Calculated properties

When Zn3Cd3SnGe5As12 [P1] is calculated with r2SCAN, the excess enthalpy over a mechanical mixture of P1 ZnCdGe2As4 and P1 ZnCdSn2As4 is 2.808 meV per atom.